Simulation summary

- Sr2FeAuP2 (P-6m2): PBEsol (remark: not the ground state) elastic constant C13 40.46 GPa, elastic constant C33 94.41 GPa, elastic constant C44 32.88 GPa, largest spin moment on one atom 2.225 μB, Poisson's ratio (Hill average) 0.280, longitudinal speed of sound in a polycrystal 4.310 km/s